ScYS3 [C2/m]; DFT-LDA (remark: doubtful: it includes the strain energy of another functional's geometry); E_mix (ref. Sc2S3 and Y2S3, both P-3m1): 15.18 meV/atom